Simulation summary

AgZnGaS$_{3}$ in Cm, (001) biaxial strain, ε = -1% | HSE06 | calculated direct band gap 2.010 eV
Na$_{4}$ZnBi$_{2}$ in R-3m | HSE12 | calculated direct band gap 0.978 eV